A neutral titanium-site vacancy (site 2 of 3) in MnTi3C2As2 in P3m1 (supercell of 32 atoms) was studied in GGA-PBEsol, where its DOS within ~0.4 eV of EF equals 0.458 states/eV per atom, its spin polarisation in the vicinity of the Fermi level equals 1.04 %, its total magnetic moment per cell equals 5.853 μB and its largest single-site spin moment (m_max) equals 1.538 μB.

Within HSE06 hybrid DFT, a (100) slab of Hf2RuGe2 (hafnium ruthenium germanide) in P4/mbm (6.4 Å thick) (remark: doubtful: it includes the strain energy of another functional's geometry) is found to have a γ_surf of 2.1 J m-2.